Computed values

When the aqueous cleavage of the Ga-O bond of Ga(OH)2(H2O)-OGa(OH)2(H2O) (a cluster model of Ga2O3) by HCl (3 further explicit waters, etchant at 1 mol/L, its parts already together, a path on which the metal first binds the new group) is calculated with B3LYP-D4/C-PCM (remark: this method missed its lab check; the metal has fewer neighbors than in many solids, so may react far more easily than its film; the metal may hold too few waters; ωB97M-V's barriers on metals are below measured ones; forms with a further bridge, which can be much lower, were left out), the Gibbs free energy increase at 25 °C between the two points that define the ωB97M-V barrier is 12.7 kJ mol⁻¹. We ran B3LYP-D4/C-PCM on the aqueous cleavage of the Ge-F bond of Ge(OH)3-F by F⁻ (plus 3 explicit H2O, etchant conc. 1 M, proceeding associatively) (remark: this method missed its lab check) and found that its Gibbs free energy increase at 25 °C between the two points that define the ωB97M-V barrier is 26.2 kJ mol⁻¹. We ran B3LYP-D4/C-PCM on H₃O⁺-mediated acidic hydrolysis of the Si-H bond of SiH₂(SiH₃)-H in water (model of silicon) (3 more waters included explicitly, 1 mol dm⁻³ etchant, proceeds directly with no adduct) (remark: this method missed its lab check; probably too high, as the hydronium must stay beside the bond) and found that its Gibbs free energy increase at 25 °C between the two points that define the ωB97M-V barrier is 142.1 kJ mol⁻¹. When the aqueous-phase scission of the Si-C linkage by HF₂⁻ in the Si(OH)₃-CH₃ cluster representing an organosilicate low-κ dielectric (plus 6 explicit H2O, etchant conc. 1 M, proceeding associatively) is calculated with B3LYP-D4/C-PCM (remark: this method missed its lab check), the Gibbs free energy increase at 25 °C between the two points that define the ωB97M-V barrier is 174.1 kJ mol⁻¹. When the aqueous cleavage of the Si-Br bond of Si(SiH3)3-Br (a cluster model of silicon after a halogen's etch) by HF (6 further explicit waters, etchant at 1 mol/L, associative path) is calculated with B3LYP-D4/C-PCM (remark: this method missed its lab check; rough, as its top isn't a saddle), the Gibbs free energy increase at 25 °C between the two points that define the ωB97M-V barrier is 44.2 kJ mol⁻¹. When the wet-chemical step in which aqueous HF₂⁻ breaks the Si-Cl bond on post-halogen-etch silicon (modeled as the cluster SiH(SiH₃)₂-Cl) (plus 3 explicit H2O, etchant conc. 1 M, proceeding associatively) is calculated with B3LYP-D4/C-PCM (remark: this method missed its lab check; rough, as its top isn't a saddle), the Gibbs free energy increase at 25 °C between the two points that define the ωB97M-V barrier is 35.8 kJ mol⁻¹. When the aqueous cleavage of the Si-O bond of Si(NH2)3-OSiH3 (a cluster model of silicon oxynitride) by OH⁻ with N(CH3)4⁺ (3 further explicit waters, etchant at 1 mol/L, its parts already together, associative path) is calculated with B3LYP-D4/C-PCM (remark: this method missed its lab check), the Gibbs free energy increase at 25 °C between the two points that define the ωB97M-V barrier is 67.0 kJ mol⁻¹. When the aqueous Cd–Se oxidation reaction between H₂O₂ and the Cd(OH)(H₂O)₂–SeH molecular cluster model of CdSe (stepwise oxidation mechanism, 3 additional explicit waters, etchant concentration 1 mol/L) is calculated with B3LYP-D4/C-PCM (remark: this method missed its lab check; the metal has fewer neighbors than in many solids, so may react far more easily than its film; the metal may hold too few waters; ωB97M-V's barriers on metals are below measured ones), the Gibbs free energy increase at 25 °C between the two points that define the ωB97M-V barrier is 87.0 kJ mol⁻¹.